Crystal, Symmetry, System, Method, Result, lab value
hexagonal FeBaO₃, "P6₃mc, No. 186", -, r2SCAN+U, density 6.11 g/cm³, FeBaO3 (perovskite type): density = 6.303 g/cm³ (X-ray cell volume)
monoclinic FeBa₂O₄, "C2/m, No. 12", -, r2SCAN meta-GGA, density 5.45 g/cm³; cohesive energy 5.28 eV/atom, -
hexagonal ZrBH, "P6₃/mmc, No. 194", -, DFT (PBE), density 5.88 g/cm³; energy above competing phases 12 meV/atom; cohesive energy 5.69 eV/atom; states at Fermi level 0.13 per eV per atom, -
HgAuI3, Cc, no spin, r2SCAN+rVV10, density 6.80 g/cm³; cohesive energy 1.95 eV/atom, -
monoclinic HfScLaO₅, "C2/c, No. 15", -, DFT (PBE), density 5.95 g/cm³; energy above competing phases 123 meV/atom; cohesive energy 7.21 eV/atom, -
orthorhombic AlIrCe, "Pnma, No. 62", -, r2SCAN meta-GGA, density 10.10 g/cm³; energy above competing phases -69 meV/atom; cohesive energy 5.83 eV/atom; states at Fermi level 0.97 per eV per atom, -
rhombohedral MoSr₃O₆, "R3̄, No. 148", -, DFT (PBEsol), density 4.83 g/cm³, -
monoclinic WNa₃KO₅, "C2/m, No. 12", -, DFT (PBE), density 4.04 g/cm³; energy above competing phases -17 meV/atom; cohesive energy 4.80 eV/atom, -
orthorhombic vanadium(III) oxychloride, "Pmmn, No. 59", -, DFT (PBE), density 3.02 g/cm³; energy above competing phases 29 meV/atom; cohesive energy 5.12 eV/atom, "density = 3.44 g/cm³ (FeOCl type, 298 K, pycnometer)"
tetragonal ordered CuIn₀.₅Al₀.₅Te₂, "I4̄, No. 82", -, r2SCAN+rVV10, density 5.70 g/cm³; energy above competing phases 3 meV/atom; cohesive energy 3.45 eV/atom, -
monoclinic Mn₃Co₂F₁₀, "C2/m, No. 12", -, r2SCAN+U, density 4.25 g/cm³; energy above competing phases 36 meV/atom, -
monoclinic ordered NiSn₀.₂₅Si₀.₇₅, "Pm, No. 6", -, r2SCAN meta-GGA, density 6.93 g/cm³; energy above competing phases 103 meV/atom; cohesive energy 4.82 eV/atom; states at Fermi level 0.27 per eV per atom, -